Computed values

Within r2SCAN+rVV10, a Ge(100)-(2×1) slab with one H per dimer atom, after 2.3 HCl molecules per nm² are adsorbed (periodic surface cell, 1.28 nm² in area) (remark: a rebuilt layer, which a real surface needn't reach; this method missed its lab check on level shifts) is found to have a highest occupied energy level in the top half of the slab with respect to vacuum of -5.51 eV and a lowest empty level of the top half of the slab, measured from vacuum of -3.96 eV.